Simulation summary

Co3BSn [Pm-3m] | r²SCAN | density of states within about 0.4 eV of the Fermi energy: 0.761 states/eV per atom
YWC2 [Pnma, No. 62], S on the C site (S(C)) (next to 2 W), 1 out of 16 | r²SCAN+SOC | density of states within about 0.4 eV of the Fermi energy: 0.297 states/eV per atom
Pt2Ag [P21/m, No. 11] | GGA-PBEsol | density of states within about 0.4 eV of the Fermi energy: 0.989 states/eV per atom
Mg2ZrPt9 [P4/mmm], Pd substituting for Pt (site 1 of 4), 1 in 18 | r²SCAN | density of states within about 0.4 eV of the Fermi energy: 0.666 states/eV per atom